| Crystal | Case | Method | Remark | Result |
|---|---|---|---|---|
| gaseous BOF | name: fluorooxoboron | PBE0-D3(BJ)//ωB97X-D3(BJ) | not checked against measurements; the ion is at best metastable | adiabatic EA 0.03 eV; vertical photodetachment energy of the anion 1.29 eV |
| gaseous P(OH)2 | name: dihydroxophosphorus | CCSD(T)//ωB97X-D3(BJ) | not checked against measurements; a ground state's spin is unsure | adiabatic electron affinity (anion is a weakly bound complex of fragments) 0.68 eV; anion vertical detachment energy (anion consists of loosely bound fragments) 1.76 eV |
| gaseous CS | name: carbon monosulfide | B2GP-PLYP-D3(BJ)//ωB97X-D3(BJ) | not checked against measurements | adiabatic EA 0.06 eV; vertical photodetachment energy of the anion 0.19 eV |
| gaseous Si(CH2Ph)F3 | name: (benzyl)trifluorosilane | r2SCAN-D4//ωB97X-D3(BJ) | this method's mean absolute error is over its lab check's limit; the ion is at best metastable | adiabatic EA -0.39 eV |
| gaseous SOF4 | name: thionyl tetrafluoride | CCSD(T)//ωB97X-D3(BJ) | - | adiabatic EA 2.22 eV |
| gaseous InMe(PH3) | name: methyl(phosphine)indium | r2SCAN-D4//ωB97X-D3(BJ) | not checked against measurements; more diffuse functions might bind the anion more | adiabatic EA 0.27 eV; vertical photodetachment energy of the anion 0.29 eV |
| gaseous AlH3(thf) | name: trihydrido(tetrahydrofuran)aluminium | B2GP-PLYP-D3(BJ)//ωB97X-D3(BJ) | not checked against measurements; the ion is at best metastable; a dipole-bound anion wouldn't show in this basis | adiabatic electron affinity (anion is a weakly bound complex of fragments) -0.55 eV |
| gaseous CF3CF(O)CF3 | - | ωB97M-V//ωB97X-D3(BJ) | not checked against measurements | adiabatic EA 4.26 eV |
| gaseous Si(iBu)Cl2 | name: dichloro(isobutyl)silicon | PBE0-D3(BJ)//ωB97X-D3(BJ) | this method's mean absolute error is over its lab check's limit | adiabatic EA 2.07 eV |
| gaseous BCl(NH3) | name: amminechloroboron | ωB97M-V//ωB97X-D3(BJ) | not checked against measurements; the ion is at best metastable; a dipole-bound anion wouldn't show in this basis | adiabatic electron affinity (anion is a weakly bound complex of fragments) -0.11 eV |
| gaseous VO2F | name: fluorodioxovanadium | ωB97M-V//ωB97X-D3(BJ) | not checked against measurements | adiabatic EA 2.96 eV |
| gaseous SnMe2(NC4H8) | name: dimethyl(pyrrolidino)tin | ωB97M-V//ωB97X-D3(BJ) | not checked against measurements | adiabatic EA 1.75 eV |
| gaseous Fe(C2H4)(CO)4 | name: tetracarbonyl(ethylene)iron | B2GP-PLYP-D3(BJ)//ωB97X-D3(BJ) | not checked against measurements; the double hybrid and the other functionals disagree; spin-contaminated | adiabatic electron affinity (anion is a weakly bound complex of fragments) -0.44 eV |
| gaseous BH(NMe2) | name: (dimethylamido)hydridoboron | r2SCAN-D4//ωB97X-D3(BJ) | not checked against measurements; the ion is at best metastable | adiabatic EA -0.26 eV; vertical photodetachment energy of the anion -0.04 eV |
| gaseous ReCl3 | name: rhenium trichloride | r2SCAN-D4//ωB97X-D3(BJ) | not checked against measurements; a ground state's spin is unsure; the ion may have a lower form | adiabatic EA 2.27 eV; vertical photodetachment energy of the anion 2.90 eV |
| gaseous SnMe3(SMe) | name: (methanethiolato)trimethyltin | r2SCAN-D4//ωB97X-D3(BJ) | not checked against measurements; the ion is at best metastable | adiabatic EA 0.05 eV; vertical photodetachment energy of the anion 1.33 eV |
| gaseous WO(OEt)2 | name: diethoxooxotungsten | ωB97M-V//ωB97X-D3(BJ) | not checked against measurements | adiabatic EA 0.47 eV |
| gaseous Os(OH)3 | name: trihydroxoosmium | CCSD(T)//ωB97X-D3(BJ) | not checked against measurements; a ground state's spin is unsure | adiabatic EA 1.35 eV; vertical photodetachment energy of the anion 1.43 eV |
| gaseous Si(tBu)Cl3 | name: (tert-butyl)trichlorosilane | B2GP-PLYP-D3(BJ)//ωB97X-D3(BJ) | - | adiabatic EA 0.16 eV |
| gaseous SiMeCl3 | name: trichloro(methyl)silane | ωB97M-V//ωB97X-D3(BJ) | - | adiabatic EA 0.22 eV |
| gaseous SiBr(NMe2)3 | name: bromotris(dimethylamino)silane | ωB97M-V//ωB97X-D3(BJ) | not checked against measurements; the ion is at best metastable; a dipole-bound anion wouldn't show in this basis | adiabatic EA -0.72 eV |
| gaseous GeMe2(SMe) | name: (methanethiolato)dimethylgermanium | ωB97M-V//ωB97X-D3(BJ) | not checked against measurements | adiabatic EA 1.72 eV |
| gaseous Ni(NH2)2 | name: diamidonickel | r2SCAN-D4//ωB97X-D3(BJ) | not checked against measurements; a structure keeps a stray imaginary mode | adiabatic EA 1.12 eV; vertical photodetachment energy of the anion 1.11 eV |
| gaseous SiHMe2Cl | name: chlorodimethylsilane | CCSD(T)//ωB97X-D3(BJ) | the ion is at best metastable | adiabatic EA -0.79 eV |
| gaseous AlH2(NEtMe) | name: (ethylmethylamido)dihydridoaluminium | r2SCAN-D4//ωB97X-D3(BJ) | not checked against measurements; the ion is at best metastable | adiabatic EA 0.14 eV; vertical photodetachment energy of the anion 0.72 eV |
| gaseous CFBrCF | - | ωB97M-V//ωB97X-D3(BJ) | not checked against measurements | adiabatic EA 2.63 eV |
| gaseous V(NH2)4 | name: tetraamidovanadium | ωB97M-V//ωB97X-D3(BJ) | not checked against measurements | adiabatic EA 0.75 eV |
| gaseous Ir(CO)(SMe2) | name: carbonyl(dimethyl sulfide)iridium | ωB97M-V//ωB97X-D3(BJ) | not checked against measurements | adiabatic EA 0.43 eV |
| gaseous BH(NH2) | name: amidohydridoboron | PBE0-D3(BJ)//ωB97X-D3(BJ) | not checked against measurements; more diffuse functions might bind the anion more; the ion is at best metastable | adiabatic EA -0.28 eV; vertical photodetachment energy of the anion -0.05 eV |
| gaseous TiCl2(NC4H8) | name: dichloro(pyrrolidino)titanium | ωB97M-V//ωB97X-D3(BJ) | not checked against measurements | adiabatic EA 1.29 eV |
| gaseous Y(SMe)2 | name: bis(methanethiolato)yttrium | ωB97M-V//ωB97X-D3(BJ) | not checked against measurements | adiabatic electron affinity (AEA) for forming the rearranged anion 1.09 eV |
| gaseous GeH3(OH) | name: hydroxygermane | PBE0-D3(BJ)//ωB97X-D3(BJ) | not checked against measurements; the ion is at best metastable | adiabatic EA -0.61 eV; vertical photodetachment energy of the anion 0.76 eV |